When a Zn atom (bonded to 5 O; 2.66 Å from the defect) at interstitial H (charge +1; as a hydroxyl; nearest metals In at 2.5 Å, Zn at 2.5 Å, Zn at 2.7 Å, Zn at 2.7 Å and In at 2.7 Å) in non-crystalline InGaZnO4 formed by cooling at 270 kelvin per picosecond is calculated with r²SCAN (remark: such values missed their lab check; a learned potential made the glass; the sign means little, as η is near 1), the zinc-67 quadrupolar coupling C_Q is -8.7 MHz and the asymmetry parameter η of the electric field gradient tensor is 0.99.